crystal; system; method; remark; magnitude of the electrostatic potential step across a lone α-In2Se3 layer on this lattice [V]; monolayer 2D elastic constant C11 [N/m]; monolayer 2D elastic constant C12 [N/m]
α-In₂Se₃ bilayer whose upper layer (4-fold side down) shifts laterally from BcCaB to CaAbC over an AcBbA lower layer (4-fold side up); εxx = εyy = -2%, atomic planes listed from the bottom, A/B/C for anions and a/b/c for cations; r2SCAN+rVV10; not checked against measurements; 1.393; 85.7; 37.2